C4H5N2O3P (P2_1/c)
functional: r²SCAN+rVV10
closest H–O contact distance: 1.02 angstrom
closest C–H contact distance: 1.08 angstrom
closest C–N contact distance: 1.33 angstrom
closest P–O contact distance: 1.49 angstrom

C12H10Cl2N2O6 (P-1)
functional: r²SCAN+rVV10
shear modulus G: 9.8 GPa
Young's modulus E: 25.7 GPa
transverse contraction ratio: 0.31
mass density: 1.90 g/cc
B: 18.6 GPa
universal anisotropy index A^U: 9.6

Mg8Ir2Ag (C2/m)
functional: DFT-r2SCAN
stiffness coefficient c11: 97.9 GPa
stiffness coefficient c12: 41.2 GPa
stiffness coefficient c13: 37.3 GPa
stiffness coefficient c22: 116 GPa
stiffness coefficient c23: 55.7 GPa
stiffness coefficient c33: 111 GPa

Ag6MgBr8 (Fm-3m)
functional: r²SCAN+rVV10
mean Bader charge on silver atoms: 0.53 e
mean Bader charge on magnesium atoms: 1.71 e
mean Bader charge on bromine atoms: -0.61 e

PbV2(P2O7)2 (P-1)
functional: r²SCAN+U
electron effective mass for density of states calculations: 14 m_0
conduction band effective density of states Nc at 300 K: 1.3e+21 cm^-3
energy difference from the first conduction band to the next with the same spin: 0.02 eV
separation between Ec↑ and Ec↓: 0.99 eV
mh: 7.0 m_0
effective hole mass for density of states calculations: 4.3 m_0

K2VF6 (C2/m)
functional: DFT-HSE06
max. abs. magnetic moment per V atom (within atomic spheres): 0.78 μ_B

Cs2KCo(CN)6 (P2_1/c)
functional: DFT-HSE06
theoretical smallest direct gap: 6.92 eV
theoretical fundamental gap including spin–orbit effects: 6.89 eV

LaPd2P (Cmcm)
functional: DFT-r2SCAN
theoretical energy band gap: 0.00 eV